{"compound": "freestanding Hf0.5Zr0.5O2 membrane with (010) faces and 5 cation layers, derived from the centrosymmetric Pbcn polymorph", "system": "indices defined for lattice constants 4.9, 5.7, 5.2 Å, hafnium and zirconium occupying alternate planes, nothing adsorbed", "method": "HSE06 on r2SCAN+rVV10 geometries", "remark": "this method missed its lab check; the k-mesh can miss a band edge", "ionisation potential from the bulk valence band maximum at the higher-vacuum-level face [eV]": 8.71, "ionization energy from the bulk VBM at the surface with the lower vacuum level [eV]": 8.48}